Computed values

Q: What does AM05 give for Hf replacing Zr (14-fold site) in Zr₃GeN (Cmcm) (1 of 18 replaced) (remark: doubtful: it includes the strain energy of another functional's geometry)?
A: The substitution energy is 0.09 eV.

Task: estimate the MACE-MPA-0 (machine-learned potential) result for the (11-20) face of Co₂MoSi₃ (R3m) (d_slab = 9.5 Å).
Answer: surface energy 1.84 J/m2

Q: What does HSE06 give for Rb₄IrO₄ (C2/m) (remark: doubtful: two programs disagree under PBEsol)?
A: The net magnetic moment is 0.33 μB/atom.

Q: What does HSE06 give for Mg₃ZnSi₄N₈ (C2)?
A: The calculated band gap is 4.57 eV.

Q: What does r2SCAN+rVV10 give for a neutral Bi interstitial in AuCu₃Sn₂Bi₂ (P3m1) (32-atom simulation cell)?
A: The density of states within about 0.4 eV of the Fermi level is 0.332 states/eV per atom.

Q: What does PBEsol give for the (100) face of SrCu₂AsSb (P4/nmm) (d_slab = 6.6 Å)?
A: The density of states within about 0.2 eV of the Fermi level is 0.458 states/eV per atom.

Q: What does r2SCAN give for Sr₂PdGa₃ (P-6m2)?
A: The density of states within about 0.4 eV of the Fermi level is 0.549 states/eV per atom.

Task: estimate the r2SCAN result for Cd₄ZnHgS₆ (Cm).
Answer: hole mass (harmonic mean over directions) 0.365 m_e, median energy of the optical transitions 5.992 eV and energy of mixing from Cd2HgS3 and Cd2ZnS3 in the Imm2 structure 2.219 meV/atom